Computed values

| formula | symmetry | case | theory | remark | result |
|---|---|---|---|---|---|
| α-Al2O3 | R-3c | Cl on O's site next to Si on Al's site, in its lowest form at each charge | HSE06 | not checked against measurements | change in formation energy at a hydrostatic volume change of -1.5% (charge 0) 459 meV; change in formation energy at a hydrostatic volume change of +1.5% (charge 0) -456 meV; change in formation energy at -2% biaxial strain in the (001) plane (charge 0) 1011 meV; change in formation energy at +2% biaxial strain in the (001) plane (charge 0) -1043 meV; change in formation energy at -1% strain under uniaxial stress along [100] in the most favourable orientation (charge 0) 150 meV; change in formation energy at +1% strain under uniaxial stress along [100] in the most favourable orientation (charge 0) -212 meV |
| alpha-quartz SiO2 | - | Li–Mg defect pair (Li_i–Mg_Si), in its lowest form at each charge | HSE06 | the supercell may bias an open shell's anisotropy; not checked against measurements | change in formation energy at a hydrostatic volume change of -1.5% (charge 0) 77 meV; change in formation energy at a hydrostatic volume change of +1.5% (charge 0) -75 meV; change in formation energy at -2% biaxial strain in the (001) plane (charge 0) 220 meV; change in formation energy at +2% biaxial strain in the (001) plane (charge 0) -259 meV; change in formation energy at -1% strain under uniaxial stress along [100] in the most favourable orientation (charge 0) 8 meV; change in formation energy at +1% strain under uniaxial stress along [100] in the most favourable orientation (charge 0) -86 meV |
| wurtzite GaN | P63mc | Mn on Ga's site next to O on N's site, in its lowest form at each charge | HSE06 | the pair may not be bound; not checked against measurements | change in formation energy at a hydrostatic volume change of -1.5% (charge +2, Fermi level at the valence band top) 27 meV; change in formation energy at a hydrostatic volume change of +1.5% (charge +2, Fermi level at the valence band top) -28 meV; change in formation energy at -2% biaxial strain in the (001) plane (charge +2, Fermi level at the valence band top) 243 meV; change in formation energy at +2% biaxial strain in the (001) plane (charge +2, Fermi level at the valence band top) 6 meV; change in formation energy at -1% strain under uniaxial stress along [100] in the most favourable orientation (charge +2, Fermi level at the valence band top) 79 meV; change in formation energy at +1% strain under uniaxial stress along [100] in the most favourable orientation (charge +2, Fermi level at the valence band top) 8 meV |
| 3C-SiC | F-43m | P on Si's site next to a vacancy of Si, in its lowest form at each charge | HSE06 | the spin is unsure; not checked against measurements | change in formation energy at a hydrostatic volume change of -1.5% (charge 0) -13 meV; change in formation energy at a hydrostatic volume change of +1.5% (charge 0) -2 meV; change in formation energy at -2% biaxial strain in the (001) plane in the most favourable orientation (charge 0) -92 meV; change in formation energy at +2% biaxial strain in the (001) plane in the most favourable orientation (charge 0) -85 meV; change in formation energy at -1% strain under uniaxial stress along [110] in the most favourable orientation (charge 0) -18 meV; change in formation energy at +1% strain under uniaxial stress along [110] in the most favourable orientation (charge 0) -25 meV |
| HfO2 | Pca21 | Sc on Hf's site next to Ta on Hf's site, in its lowest form at each charge | HSE06 | not checked against measurements | change in formation energy at a hydrostatic volume change of -1.5% (charge 0) -66 meV; change in formation energy at a hydrostatic volume change of +1.5% (charge 0) 55 meV; change in formation energy at -2% biaxial strain in the (001) plane (charge 0) -160 meV; change in formation energy at +2% biaxial strain in the (001) plane (charge 0) 75 meV; change in formation energy at -1% strain under uniaxial stress along [100] (charge 0) -19 meV; change in formation energy at +1% strain under uniaxial stress along [100] (charge 0) 11 meV |